fluorite-type AuIn₂ by DFT-PBE → elastic constant C44 19.11 GPa
CuZnO2 in P3m1 by DFT-HSE06 → calculated electronic band gap 0.00 eV